Simulation summary

| Formula | Space group | Case | Functional | Remark | Result |
|---|---|---|---|---|---|
| CoMn | No. 51 | +1% biaxial strain in the (001) plane, other dimensions held | PET-OMat-S (machine-learned potential) | without LO-TO splitting | highest Γ-point phonon frequency 268 cm^-1 |
| BaCaZnSn | F-43m | - | HSE | - | calculated energy gap 0.29 eV |